Calculated properties

- TiAuGa$_{2}$ in Cmcm: r2SCAN Ga quadrupolar coupling constant C$_{Q}$ (absolute value) 19.9 MHz, highest zero-field quadrupole resonance frequency of the Ga nuclei 10.4 MHz
- Ti6ZnSb in P-6m2: r2SCAN V$_{zz}$ at the Zn nucleus 0.45 ×10²¹ V/m², asymmetry parameter of the electric field gradient at Zn 0.08, Zn quadrupolar coupling constant C$_{Q}$ (absolute value) 1.32 MHz, highest zero-field quadrupole resonance frequency of the Zn nuclei 0.397 MHz, V$_{zz}$ at the Sb nucleus -0.09 ×10²¹ V/m², asymmetry parameter of the electric field gradient at Sb 0.42
- Ta$_{8}$NbW$_{2}$ in C2/m: r2SCAN elastic tensor component C$_{11}$ 311 GPa, elastic tensor component C$_{12}$ 172 GPa, elastic tensor component C$_{13}$ 166 GPa, elastic tensor component C$_{22}$ 306 GPa, elastic tensor component C$_{23}$ 165 GPa, elastic tensor component C$_{33}$ 319 GPa
- LaCu$_{2}$Al$_{3}$ in P6/mmm: r2SCAN enthalpy of formation -0.48 eV per atom